Computed values

1. Na2PtO3 in Fddd: r2SCAN energy above the convex hull 0.0 meV per atom, E_coh per atom 4.06 eV per atom, D_calc 7.20 g cm⁻³, ΔHf (incl. SOC) -1.351 eV per atom
2. RbSrAcCl6 in P-31c: r2SCAN+rVV10 energy above the convex hull 128 meV per atom, E_coh per atom 4.31 eV per atom, D_calc 3.13 g cm⁻³, ΔHf (incl. SOC) -2.699 eV per atom